Formula & System & Theory & Remark & Result \\
\hline
Si(110) surface with all other sites capped by H & band of the scissor of SiH2 bonded to Cl and Ge (one mode per cell) at the reacting site before the step SiH2Cl* → SiH* + HCl(g) (at two bonded surface atoms (Ge-SiH2Cl and Ge-H)), 1.3 nm² cell & PBEsol & not checked against measurements; rough, from few k-points & infrared intensity (per cell, summed over both in-plane directions) 220 km/mol \\
dimerized Ge(100) slab (2×1 reconstruction, one terminal H per dimer atom) & band of the Hf-N stretch of N bonded to two C and Hf (mixed with the rock of CH3 bonded to C; the higher in wavenumber of 2 such; one mode per cell) at the reacting site after the step Ge-H* + Hf(NEtMe)4 → Ge-Hf(NEtMe)3* + HNEtMe, 1.3 nm² cell & r²SCAN+rVV10 & not checked against measurements; this method's intensities are noisy on Si and Ge, and weak ones by twofold or more; the product may have lower forms & infrared intensity (per cell, field normal to the surface) 7.8 km/mol \\
hydroxylated (0001) face of α-Al2O3 with 5.1 singly coordinated and 5.1 multiply coordinated OH groups per nm² & band of the O-H stretch of OH bonded to Al (7 modes per cell), 1.4 nm² cell & r²SCAN+rVV10 & not checked against measurements & infrared intensity (per cell, field normal to the surface) 180 km/mol \\
a-SiO2 with 4.1 surface OH sites per nm² & band of the rock of CH3 bonded to N (the 3rd highest in wavenumber of 4 such; one mode per cell) at the reacting site after the step O-H* + O-Hf(C5H5)(NMe2)2* → (O)2Hf(C5H5)(NMe2)* + HNMe2 (earlier: HfCp(NMe2)3 binds at O-H and loses NMe2 as HNMe2), 1.5 nm² cell & PBEsol & not checked against measurements; one small patch, and a learned potential made the glass; the product may have lower forms; rough, from few k-points & infrared intensity (per cell, summed over both in-plane directions) 0.3 km/mol \\